DFT results

compound	space group	system	functional	remark	result	experimental value
LaLu3O6	Pmn21	-1% biaxial strain in the (100) plane	PBEsol	without LO-TO splitting	top zone-centre optical mode 595 1/cm	-
Ca4 Cd1 Se6 Sr1	C2/m, monoclinic	-	r2SCAN	-	effective mass of electrons 0.31 m_e	-
InBiSe	P21/m	-	rVV10	-	effective mass of electrons 0.15 m_e	-
FeCoSn3Si	C2	-	PBEsol	-	avg. distance from Sn to its 15 NNs 3.043 Å; avg. distance from Si to its 15 NNs 3.036 Å	-
As6 In7 P1	R3m, rhombohedral	-	PBEsol	-	ΔEf -0.19 eV per atom	-
Al3 Ga1 P3 Sb1	Pmm2, orthorhombic	-	OFR2	-	ΔEf -0.45 eV per atom	-
As2 O3	P31c, trigonal	at 5 gigapascals	HSE06	-	theoretical band gap 3.68 eV	As2 O3 (monoclinic, P21/c) at ambient pressure: band gap 4.0 eV
Ba1 Mg3 Te4	Pm-3m, cubic	-	r2SCAN	-	mean atomic volume 32.0 Å3/atom	-